CoPd<sub>5</sub>Pb<sub>3</sub>BiSe<sub>4</sub> (P1, No. 1) / DFT (r2SCAN) (remark: the magnetic order is undecided) / magnetization M: 0.13 μB/atom